rhombohedral CsRb2TlCl6 [#148] by r2SCAN+rVV10 => effective mass of electrons in the (001) plane 1.4 m₀, electron m* (∥ c) 1.5 m₀
orthorhombic Fr2NaMnAs2 [#72] by r2SCAN+rVV10 => zz component of the Fr electric-field-gradient tensor in its principal axis system -10.1 ×10²¹ V/m², (Vxx − Vyy)/Vzz at the Fr site 0.46, zz component of the Na electric-field-gradient tensor in its principal axis system 1.32 ×10²¹ V/m², (Vxx − Vyy)/Vzz at the Na site 0.64, Na quadrupolar coupling constant CQ (absolute value) 3.32 MHz, highest pure quadrupole resonance frequency of sodium 1.77 MHz
BaCuMnTe3 [Cmcm] by r2SCAN+rVV10 => bulk elastic modulus 42 GPa
rhombohedral Y2FeB [#160] by r2SCAN+rVV10 => saturation magnetisation μ_0M_s 0.15 T, P(EF) 64 %
KSb2 [C2/m] by r2SCAN+rVV10 => average Bader charge of K 0.76 e, average Bader charge of Sb -0.38 e
orthorhombic VMo3 [#71] by r²SCAN => formation energy -0.1 eV per atom
monoclinic PbMnCl6 [#15] by r2SCAN+U+rVV10 => average Bader charge of Pb 1.39 e, average Bader charge of Mn 1.65 e, average Bader charge of Cl -0.51 e
trigonal Dy2CBrCl [#156] by r2SCAN+rVV10 => V/N 23 Å^3/atom